First-principles data

crystal  case  method  remark  result
gaseous SnCl4(SMe2)  name: tetrachloro(dimethyl sulfide)tin  ωB97M-V//ωB97X-D3(BJ)  -  Cl 3p AO contribution to the excess-electron MO (optimized anion) 43 %; Sn 5s AO contribution to the excess-electron MO (optimized anion) 36 %; Sn 5p AO contribution to the excess-electron MO (optimized anion) 9 %; S 3p AO contribution to the excess-electron MO (optimized anion) 6 %; r.m.s. radius of the attached electron's orbital in the geometry-optimised anion 2.4 Å
gaseous GeCl3(OtBu)  name: (tert-butoxy)trichlorogermane  ωB97M-V//ωB97X-D3(BJ)  -  Cl 3p AO contribution to the excess-electron MO (optimized anion) 46 %; Ge 4s AO contribution to the excess-electron MO (optimized anion) 30 %; Ge 4p AO contribution to the excess-electron MO (optimized anion) 13 %; O 2p AO contribution to the excess-electron MO (optimized anion) 5 %; r.m.s. radius of the attached electron's orbital in the geometry-optimised anion 2.2 Å
gaseous SiCl3(SH)  name: trichloro(sulfanyl)silane  ωB97M-V//ωB97X-D3(BJ)  -  Cl 3p AO contribution to the excess-electron MO (optimized anion) 36 %; Si 3s AO contribution to the excess-electron MO (optimized anion) 28 %; Si 3p AO contribution to the excess-electron MO (optimized anion) 24 %; S 3p AO contribution to the excess-electron MO (optimized anion) 6 %; fraction of the relaxed anion's excess-electron orbital outside the occupied free-atom shells 5 %; r.m.s. radius of the attached electron's orbital in the geometry-optimised anion 2.1 Å
gaseous SiCpCl3  name: trichloro(cyclopentadienyl)silane  ωB97M-V//ωB97X-D3(BJ)  -  Cl 3p AO contribution to the excess-electron MO (optimized anion) 35 %; Si 3p AO contribution to the excess-electron MO (optimized anion) 28 %; Si 3s AO contribution to the excess-electron MO (optimized anion) 26 %; C 2p AO contribution to the excess-electron MO (optimized anion) 4 %; fraction of the relaxed anion's excess-electron orbital outside the occupied free-atom shells 4 %; r.m.s. radius of the attached electron's orbital in the geometry-optimised anion 2.1 Å
gaseous SnCl3(OAc)  name: (acetato)trichlorotin  ωB97M-V//ωB97X-D3(BJ)  -  Cl 3p AO contribution to the excess-electron MO (optimized anion) 43 %; Sn 5s AO contribution to the excess-electron MO (optimized anion) 33 %; Sn 5p AO contribution to the excess-electron MO (optimized anion) 15 %; O 2p AO contribution to the excess-electron MO (optimized anion) 4 %; r.m.s. radius of the attached electron's orbital in the geometry-optimised anion 2.3 Å
gaseous Ge(GeH3)Cl3  name: trichloro(germyl)germane  ωB97M-V//ωB97X-D3(BJ)  -  Cl 3p AO contribution to the excess-electron MO (optimized anion) 38 %; Ge 4p AO contribution to the excess-electron MO (optimized anion) 30 %; Ge 4s AO contribution to the excess-electron MO (optimized anion) 24 %; r.m.s. radius of the attached electron's orbital in the geometry-optimised anion 2.3 Å
gaseous SiCl3(OiPr)  name: trichloro(isopropoxy)silane  ωB97M-V//ωB97X-D3(BJ)  -  Cl 3p AO contribution to the excess-electron MO (optimized anion) 38 %; Si 3s AO contribution to the excess-electron MO (optimized anion) 29 %; Si 3p AO contribution to the excess-electron MO (optimized anion) 24 %; fraction of the relaxed anion's excess-electron orbital outside the occupied free-atom shells 4 %; r.m.s. radius of the attached electron's orbital in the geometry-optimised anion 2.1 Å
gaseous SiCl3(OSiMe3)  name: trichloro(trimethylsiloxy)silane  ωB97M-V//ωB97X-D3(BJ)  -  Cl 3p AO contribution to the excess-electron MO (optimized anion) 38 %; Si 3s AO contribution to the excess-electron MO (optimized anion) 29 %; Si 3p AO contribution to the excess-electron MO (optimized anion) 25 %; fraction of the relaxed anion's excess-electron orbital outside the occupied free-atom shells 4 %; r.m.s. radius of the attached electron's orbital in the geometry-optimised anion 2.1 Å
gaseous Ge(allyl)Cl3  name: (allyl)trichlorogermane  ωB97M-V//ωB97X-D3(BJ)  -  Cl 3p AO contribution to the excess-electron MO (optimized anion) 40 %; Ge 4s AO contribution to the excess-electron MO (optimized anion) 25 %; Ge 4p AO contribution to the excess-electron MO (optimized anion) 22 %; C 2p AO contribution to the excess-electron MO (optimized anion) 7 %; r.m.s. radius of the attached electron's orbital in the geometry-optimised anion 2.2 Å
gaseous SOCl  name: chlorooxosulfur  ωB97M-V//ωB97X-D3(BJ)  a ground state's spin is unsure  Cl 3p AO contribution to the excess-electron MO (optimized anion) 86 %; S 3p AO contribution to the excess-electron MO (optimized anion) 10 %; r.m.s. radius of the attached electron's orbital in the geometry-optimised anion 1.6 Å
gaseous CF2Cl  name: chlorodifluoromethyl radical  ωB97M-V//ωB97X-D3(BJ)  -  Cl 3p AO contribution to the excess-electron MO (optimized anion) 31 %; C 2p AO contribution to the excess-electron MO (optimized anion) 28 %; C 2s AO contribution to the excess-electron MO (optimized anion) 23 %; F 2p AO contribution to the excess-electron MO (optimized anion) 14 %; r.m.s. radius of the attached electron's orbital in the geometry-optimised anion 1.7 Å
gaseous SnCl3(NiPr2)  name: trichloro(diisopropylamido)tin  ωB97M-V//ωB97X-D3(BJ)  -  Cl 3p AO contribution to the excess-electron MO (optimized anion) 38 %; Sn 5s AO contribution to the excess-electron MO (optimized anion) 31 %; Sn 5p AO contribution to the excess-electron MO (optimized anion) 17 %; N 2p AO contribution to the excess-electron MO (optimized anion) 7 %; r.m.s. radius of the attached electron's orbital in the geometry-optimised anion 2.3 Å
gaseous SnCl3(NEtMe)  name: trichloro(ethylmethylamido)tin  ωB97M-V//ωB97X-D3(BJ)  -  Cl 3p AO contribution to the excess-electron MO (optimized anion) 42 %; Sn 5s AO contribution to the excess-electron MO (optimized anion) 33 %; Sn 5p AO contribution to the excess-electron MO (optimized anion) 16 %; r.m.s. radius of the attached electron's orbital in the geometry-optimised anion 2.3 Å
gaseous (SiCl3)2O  name: hexachlorodisiloxane  ωB97M-V//ωB97X-D3(BJ)  -  Cl 3p AO contribution to the excess-electron MO (optimized anion) 39 %; Si 3s AO contribution to the excess-electron MO (optimized anion) 29 %; Si 3p AO contribution to the excess-electron MO (optimized anion) 24 %; r.m.s. radius of the attached electron's orbital in the geometry-optimised anion 2.1 Å
gaseous GeCl3(NEt2)  name: trichloro(diethylamino)germane  ωB97M-V//ωB97X-D3(BJ)  -  Cl 3p AO contribution to the excess-electron MO (optimized anion) 44 %; Ge 4s AO contribution to the excess-electron MO (optimized anion) 28 %; Ge 4p AO contribution to the excess-electron MO (optimized anion) 17 %; r.m.s. radius of the attached electron's orbital in the geometry-optimised anion 2.2 Å
gaseous SiCl3(NHMe)  name: trichloro(methylamino)silane  ωB97M-V//ωB97X-D3(BJ)  -  Cl 3p AO contribution to the excess-electron MO (optimized anion) 36 %; Si 3s AO contribution to the excess-electron MO (optimized anion) 27 %; Si 3p AO contribution to the excess-electron MO (optimized anion) 27 %; fraction of the relaxed anion's excess-electron orbital outside the occupied free-atom shells 4 %; r.m.s. radius of the attached electron's orbital in the geometry-optimised anion 2.1 Å
gaseous GeCl3(NC4H8)  name: trichloro(pyrrolidino)germane  ωB97M-V//ωB97X-D3(BJ)  -  Cl 3p AO contribution to the excess-electron MO (optimized anion) 45 %; Ge 4s AO contribution to the excess-electron MO (optimized anion) 28 %; Ge 4p AO contribution to the excess-electron MO (optimized anion) 18 %; r.m.s. radius of the attached electron's orbital in the geometry-optimised anion 2.2 Å